Computed values

Calculations on C on Ga's site with added H near the interface of Si3N4 on the polar faces of GaN (0.5 Å deep in GaN, interface 1, Ga-face (0001) GaN/Si₃N₄) with DFT (r2SCAN) (remark: one site in one model; one charge is only metastable; includes a wider rearrangement of the stack; the same calculation in HSE06 missed its lab check) yield an E(0/-1) − EV, with EV of GaN of 2.79 eV and an E(-1/-2) − EV, with EV of GaN of 2.93 eV.

With hybrid DFT (HSE06), we obtain for a near-interface V_Ga-H defect in an Al₂O₃/GaN(0001) stack (3.4 Å deep in GaN, interface 1, Ga-face (0001) GaN/Al₂O₃) (remark: one site in one model; a metastable level; this method missed its lab check) an E(+1/0) − EV, with EV of GaN of 1.09 eV and an E(0/-1) − EV, with EV of GaN of 1.34 eV.